Computed values

compound; symmetry; method; heat of formation [eV per atom]
YO2H; Pmn21; DFT (PBE); -2.62
CsPO2F2; Pnma; r2SCAN0; -2.78